DFT results

Within rev-vdW-DF2, the breakup of surface-bound HCOOH into adsorbed HCO and OH fragments on the (111) face of iridium already carrying 3.9 CO per square nanometer (surface cell area 1.03 nm²) is found to have a C-O separation at the saddle point for the dissociating bond of 1.96 Å, a TS imaginary mode frequency with a frozen slab (absolute value) of 237 cm^-1, a net charge on the adsorbate at the saddle point (Bader partitioning) of -0.57 e and a ΔE_ZPE‡ for the forward reaction of -0.05 eV.